{"formula": "organosilicate glass (SiCOH) in porous form (methyl:Si = 2:3, cell formula Si27C18O45H54)", "case": "one Xe atom, at one cell's lowest site, centred 2.95 Å from the nearest atom of the undisturbed glass, closest contact Xe to H 3.23 Å, at rest", "xc": "r²SCAN+rVV10", "remark": "the glass is a bond-switching model", "Bader charge of Xe [e]": 0.02, "largest displacement of an atom of the glass [Å]": 0.40, "strain energy of the glass [eV]": 0.01}
{"formula": "Si22C22O33H66 model of organosilicate glass (SiCOH) with a methyl-to-silicon ratio of 1", "case": "one Xe atom, at one cell's lowest site, centred 2.01 Å from the nearest atom of the undisturbed glass, closest contact Xe to H 2.94 Å, at rest", "xc": "r²SCAN+rVV10", "remark": "the glass is a bond-switching model", "Bader charge of Xe [e]": 0.03, "largest displacement of an atom of the glass [Å]": 1.24, "strain energy of the glass [eV]": 0.17}
{"formula": "low-density a-SiO2", "case": "one Xe atom, at one cell's lowest site, centred 3.7 Å from the nearest atom of the undisturbed glass, closest contact Xe to O 3.71 Å, at rest", "xc": "r²SCAN+rVV10", "remark": "the glass is a bond-switching model", "Bader charge of Xe [e]": 0.02, "largest displacement of an atom of the glass [Å]": 0.04, "strain energy of the glass [eV]": 0.00}